In3BN3P (P3m1), biaxial ε_∥ = +2%, (11-20) plane; HISS; atomic volume 14.8 Å³/atom
Mo7Ir (I4/mmm); PET-OMat-S (machine-learned potential); atomic volume 15.7 Å³/atom